{"formula": "GaNiCsF6", "sg": "No. 74", "xc": "r2SCAN+U shifted to the HSE06 gap", "long-wavelength refractive index": 1.50, "ion-clamped dielectric constant": 2.24, "refractive index n (λ = 589 nm)": 1.51, "long-wavelength birefringence": 0.009, "birefringence at a wavelength of 589 nm": 0.010, "Abbe number V_d": 81}
{"formula": "EuGd2BeO5", "sg": "P21/c", "xc": "r2SCAN shifted to the HSE06 gap", "long-wavelength refractive index": 2.09, "ion-clamped dielectric constant": 4.37, "refractive index n (λ = 589 nm)": 2.18, "long-wavelength birefringence": 0.054, "birefringence at a wavelength of 589 nm": 0.073, "Abbe number V_d": 9.9}
{"formula": "Li2IBr", "sg": "No. 156", "xc": "r2SCAN shifted to the HSE06 gap + spin-orbit coupling", "long-wavelength refractive index": 1.75, "ion-clamped dielectric constant": 3.07, "refractive index n (λ = 589 nm)": 1.79, "long-wavelength birefringence": 0.007, "birefringence at a wavelength of 589 nm": 0.009, "Abbe number V_d": 31}
{"formula": "C28H24Co2N6O12", "sg": "No. 2", "xc": "r2SCAN+rVV10 shifted to the HSE06 gap", "long-wavelength refractive index": 1.78, "ion-clamped dielectric constant": 3.15, "refractive index n (λ = 589 nm)": 1.82, "long-wavelength birefringence": 0.241, "birefringence at a wavelength of 589 nm": 0.266, "Abbe number V_d": 23}
{"formula": "MgCa3Si2O8", "sg": "No. 15", "observed": "MgCa3Si2O8 (merwinite, P21/c): refractive index = 1.712 (at 589 nm), size of the birefringence = 0.01 (at 589 nm)", "xc": "r2SCAN shifted to the HSE06 gap", "long-wavelength refractive index": 1.71, "ion-clamped dielectric constant": 2.93, "refractive index n (λ = 589 nm)": 1.73, "long-wavelength birefringence": 0.018, "birefringence at a wavelength of 589 nm": 0.018, "Abbe number V_d": 62}
{"formula": "SiSe", "sg": "No. 36", "xc": "r2SCAN+rVV10 shifted to the HSE06 gap", "long-wavelength refractive index": 2.80, "ion-clamped dielectric constant": 7.86, "refractive index n (λ = 589 nm)": 2.76, "long-wavelength birefringence": 0.180, "birefringence at a wavelength of 589 nm": 0.646, "photon energy at which the direct absorption coefficient reaches 1 μm⁻¹ [eV]": 1.15}
{"formula": "MoW3Se8", "sg": "No. 187", "xc": "r2SCAN+rVV10 shifted to the HSE06 gap", "long-wavelength refractive index": 3.49, "ion-clamped dielectric constant": 12.2, "refractive index n (λ = 589 nm)": 4.31, "long-wavelength birefringence": 0.690, "birefringence at a wavelength of 589 nm": 1.460, "photon energy at which the direct absorption coefficient reaches 1 μm⁻¹ [eV]": 1.91}
{"formula": "LiDySe2", "sg": "R-3m", "xc": "r2SCAN shifted to the HSE06 gap", "long-wavelength refractive index": 2.46, "ion-clamped dielectric constant": 6.04, "refractive index n (λ = 589 nm)": 2.62, "long-wavelength birefringence": 0.106, "birefringence at a wavelength of 589 nm": 0.144, "photon energy at which the direct absorption coefficient reaches 1 μm⁻¹ [eV]": 3.59}
{"formula": "InLiCs2Br6", "sg": "No. 166", "xc": "r2SCAN+rVV10 shifted to the HSE06 gap", "long-wavelength refractive index": 1.85, "ion-clamped dielectric constant": 3.42, "refractive index n (λ = 589 nm)": 1.90, "long-wavelength birefringence": 0.001, "birefringence at a wavelength of 589 nm": 0.001, "Abbe number V_d": 25}
{"formula": "La3Au3Sb4", "sg": "I-43d", "xc": "r2SCAN+rVV10 shifted to the HSE06 gap", "long-wavelength refractive index": 4.57, "ion-clamped dielectric constant": 20.9, "refractive index n (λ = 589 nm)": 4.59, "photon energy at which the direct absorption coefficient reaches 1 μm⁻¹ [eV]": 1.14, "calculated energy difference ΔE (absorption onset minus band gap) [eV]": 0.24, "photon energy at which the direct absorption coefficient reaches 10 μm⁻¹ [eV]": 1.47}
{"formula": "Bi3ScBa3", "sg": "No. 64", "xc": "r2SCAN+rVV10 shifted to the HSE06 gap", "long-wavelength refractive index": 3.04, "ion-clamped dielectric constant": 9.23, "refractive index n (λ = 589 nm)": 3.65, "long-wavelength birefringence": 0.135, "birefringence at a wavelength of 589 nm": 0.426, "photon energy at which the direct absorption coefficient reaches 1 μm⁻¹ [eV]": 1.40}
{"formula": "Nb3TiLaBa4O15", "sg": "No. 156", "xc": "r2SCAN shifted to the HSE06 gap", "long-wavelength refractive index": 2.16, "ion-clamped dielectric constant": 4.67, "refractive index n (λ = 589 nm)": 2.22, "long-wavelength birefringence": 0.090, "birefringence at a wavelength of 589 nm": 0.099, "Abbe number V_d": 26}
{"formula": "Ba4PSe2Br", "sg": "No. 10", "xc": "r2SCAN+rVV10 shifted to the HSE06 gap", "long-wavelength refractive index": 2.35, "ion-clamped dielectric constant": 5.51, "refractive index n (λ = 589 nm)": 2.50, "long-wavelength birefringence": 0.070, "birefringence at a wavelength of 589 nm": 0.237, "photon energy at which the direct absorption coefficient reaches 1 μm⁻¹ [eV]": 1.36}
{"formula": "Sr2CoSe2O6Cl2", "sg": "No. 14", "xc": "r2SCAN+U shifted to the HSE06 gap", "long-wavelength refractive index": 1.83, "ion-clamped dielectric constant": 3.37, "refractive index n (λ = 589 nm)": 1.86, "long-wavelength birefringence": 0.080, "birefringence at a wavelength of 589 nm": 0.085, "Abbe number V_d": 42}
{"formula": "PaBa3F10", "sg": "No. 63", "xc": "r2SCAN shifted to the HSE06 gap", "long-wavelength refractive index": 1.53, "ion-clamped dielectric constant": 2.36, "refractive index n (λ = 589 nm)": 1.54, "long-wavelength birefringence": 0.016, "birefringence at a wavelength of 589 nm": 0.017, "Abbe number V_d": 90}
{"formula": "Lu2PbBr2", "sg": "No. 166", "xc": "r2SCAN+rVV10 shifted to the HSE06 gap", "long-wavelength refractive index": 3.43, "ion-clamped dielectric constant": 11.7, "refractive index n (λ = 589 nm)": 2.11, "long-wavelength birefringence": 0.896, "birefringence at a wavelength of 589 nm": 2.203, "photon energy at which the direct absorption coefficient reaches 1 μm⁻¹ [eV]": 1.07}